Computed values

With PBE, we obtain for L12 NbCo₃ [Pm3̄m, cubic] (under 7.5 GPa) a N(E) within ~0.2 eV of EF of 1.003 states/eV per atom and a ⟨vF⟩ of 2.583 10⁵ m/s.